Simulation summary

Na2NiPtO4 in P2/m
functional: r2SCAN+U shifted to the HSE06 gap
refractive index n (λ → ∞): 2.13
high-frequency dielectric constant ε_∞: 4.56
n(589 nm): 2.21
long-wavelength birefringence: 0.220
Δn at 589 nm: 0.251
lowest photon energy with direct absorption coefficient α_dir ≥ 1 μm⁻¹: 3.13 eV

Na3GaCr2Se6 in C2/m
functional: DFT-r2SCAN
energy separation between the spin-up and spin-down valence band maxima: 0.08 eV
opposite-spin conduction band edge above the CBM: 0.16 eV

MgFeIr4Ga2 in P4/mmm
functional: DFT-r2SCAN
compression modulus: 231 GPa

Rb2BaCdSb2 in Pmc21
functional: DFT-HSE06
calculated minimum direct band gap: 0.73 eV
calculated energy gap including spin-orbit interaction: 0.55 eV
calculated SOC-corrected minimum direct gap: 0.55 eV